First-principles data

With PET-OMAD-S (machine-learned potential), we obtain for Be3ZnSe4 (P-43m) a VRH shear modulus G of 43.67 GPa, an E_VRH of 109.0 GPa, a maximum zone-centre vibrational frequency of the computational cell of 553.0 cm⁻¹, an energy of mixing ΔE_mix (reference states: ZnSe and BeSe, both in space group F-43m) of 20.75 meV per atom, a Poisson's ratio ν_H in the Hill approximation of 0.248 and a longitudinal wave velocity of the polycrystalline aggregate of 5.289 km/s. With PET-OMAD-S (machine-learned potential), we obtain for ThCr2Si2-type Co2ScSi2 a VRH shear modulus G of 94.51 GPa, an E_VRH of 237.4 GPa, a c11 of 261.8 GPa, a c12 of 111.8 GPa, a c13 of 107.2 GPa and a c33 of 284.4 GPa. Calculations on trigonal BeS3Zn2 (P3m1) with PET-OMat-S+D3(BJ) (machine-learned potential) yield a VRH shear modulus G of 38.75 GPa, an E_VRH of 100.4 GPa, a c11 of 137.7 GPa, a c12 of 52.90 GPa, a c13 of 47.26 GPa and a c33 of 165.8 GPa. Calculations on Li4Zn4PN3 (P-43m) with PET-OMAD-S (machine-learned potential) yield a VRH shear modulus G of 68.41 GPa, an E_VRH of 167.3 GPa, a maximum zone-centre vibrational frequency of the computational cell of 583.6 cm⁻¹, an energy of mixing ΔE_mix (reference states: LiZnP and LiZnN, both in space group F-43m) of 95.19 meV per atom, a Poisson's ratio ν_H in the Hill approximation of 0.223 and a longitudinal wave velocity of the polycrystalline aggregate of 6.467 km/s.